DFT results

Formula	Symmetry	System	Functional	Remark	Result
single Sn atom on freestanding 1H-WSe2 monolayer with two adjacent Se vacancies in the top Se layer	-	-	HSE06+rVV10 on r2SCAN+rVV10 geometries	the same calculation in r2SCAN+rVV10 missed its lab check	E_b at the lowest-energy site, relative to the free atom (positive = bound) 3.59 eV; relative energy of the permeation transition state (reference: isolated atom) 1.75 eV; energy at the most stable site relative to an adatom on the pristine sheet -2.60 eV; E_TS for penetration vs. adatom on the pristine sheet 2.73 eV
polar Pca2₁ phase of HfO2 with 12.5 cat.% La and 6.25 cat.% W	-	fully relaxed, one Hf26La4W2O64 SQS, uniform shift-across (SA) switching path through Pbcm, O passing through the cation planes	r2SCAN+rVV10	-	volume per cation site (TS) 34.02 Å³; calculated energy gap (at the transition state) 2.52 eV
amorphous Si3N4 with 4.3 NH2 and 4.3 NH per nm²	-	methoxo(methyl)bis(methylcyclopentadienyl)hafnium adsorbed on a full inhibitor layer of acetic acid (bound by AcOH + NH2* → C2H3O2* + NH3; 4.3 per nm²), less one molecule per cell,, 1.16 nm² cell, gas at 10 Pa	transition-state theory on optB88-vdW//r2SCAN+rVV10	not checked against measurements; one patch of a glass that a learned potential made; the slab has a lower form; with estimated vibrations	lg θ_eq for molecular adsorption at 250 °C, with no reactions considered -2.9
solid Sn(Me)Cl3	-	molecular crystal, space group Pna21	r2SCAN-D4//rev-vdW-DF2	the same calculation in rev-vdW-DF2 missed its lab check on differences between like compounds	magnitude of the static lattice energy (vibrations neglected) 67.5 kJ mol⁻¹; molar sublimation enthalpy Δ_subH_m(298 K) 62.1 kJ mol⁻¹; D4 London dispersion contribution to the sublimation energy (no vibrations) 31.6 kJ mol⁻¹
AlTi2C	P6_3/mmc, No. 194	Co interstitial	RPBE on r2SCAN geometries	not checked against measurements	impurity formation energy of Co with μ_Co = E_bulk(Co) 0.68 eV
melt-quenched amorphous InGaZnO4 (quench rate 270 K/ps)	-	Zn atom (bonded to 4 O; to 3 O without the defect; 2.08 Å from the defect) at an O vacancy (charge +2; the missing O was bonded to 1 In and 3 Zn; nearest metals Zn at 1.9 Å, Zn at 2.1 Å, In at 2.6 Å, Zn at 2.9 Å and Ga at 3.3 Å)	HSE06 on r2SCAN geometries	such values missed their lab check; a learned potential made the glass; includes a lasting rearrangement of the glass	electric quadrupole interaction constant C_Q(⁶⁷Zn) 28.9 MHz
orthorhombic dimolybdenum carbide	-	-	r2SCAN+rVV10//rev-vdW-DF2	not checked against measurements	ΔG_f(200 °C), harmonic approximation -0.168 eV atom⁻¹; ΔG_f(300 °C), harmonic approximation -0.169 eV atom⁻¹; ΔG_f(400 °C), harmonic approximation -0.170 eV atom⁻¹
carbon	Fd-3m, No. 227	substitutional Ru, net spin moment: 0 μB for charge 0, 1 μB for charge -1	hybrid DFT (HSE06)	-	(0/-) thermodynamic transition level above the valence band edge 4.91 eV; (0/-) thermodynamic transition level below the conduction band edge 0.39 eV